Calculated properties

Compound	Space group	Theory	Bulk modulus [GPa]
AlV6SiC4	#187	PET-MAD-S 1.6 (machine-learned potential)	196